Simulation summary

When CH4N2O (Pnma) is calculated with GW (G₀W₀@HSE06), the computed lowest direct bandgap is 8.371 eV. We ran HSE06+D3 on TiSHI (R3m) and found that its computed lowest direct bandgap is 2.087 eV and its median of the optical transition energies is 4.779 eV.